First-principles data

C8H8Cl2CoN2S2 [C2/c] by r²SCAN+rVV10 → valence band effective density of states N_v at 300 K 2.2e+20 cm^-3, energy offset ΔE to the next same-spin valence band 0.00 eV, energy offset to the valence-band maximum of the other spin channel 0.39 eV
V3O4F2 [Pc] by r²SCAN+U → valence band effective density of states N_v at 300 K 3.2e+20 cm^-3, energy offset ΔE to the next same-spin valence band 0.00 eV, energy offset to the valence-band maximum of the other spin channel 2.09 eV
CsNiScBr6 [P312] by r²SCAN+U+rVV10 → valence band effective density of states N_v at 300 K 2.8e+20 cm^-3, energy offset ΔE to the next same-spin valence band 0.00 eV, energy offset to the valence-band maximum of the other spin channel 0.15 eV
CeNiPuO6 [P-31c] by r²SCAN+U → valence band effective density of states N_v at 300 K 1.4e+21 cm^-3, energy offset ΔE to the next same-spin valence band 0.00 eV, energy offset to the valence-band maximum of the other spin channel 0.86 eV